Calculations on Au<sub>Ag</sub> in LaPt<sub>4</sub>Ag intermetallic in F-43m (1 in 4) with r2SCAN-L yield a density of states within about 0.4 eV of the Fermi level of 0.579 states/eV per atom.

Calculations on the (010) facet of cesium fluoroborate (CsBF<sub>4</sub>) in Pnma (8.7 Å film) with PBEsol yield an electron affinity of 1.2 eV.

With r2SCAN+rVV10, we obtain for Ru<sub>4</sub>Ni intermetallic in Immm a volume of 13 Å³ per atom.

Calculations on LaYbH<sub>2</sub>O<sub>4</sub> in Pm with MACE-MPA-0+D3(BJ) (machine-learned potential) yield a highest zone-centre vibration of the computed cell of 3639 cm⁻¹.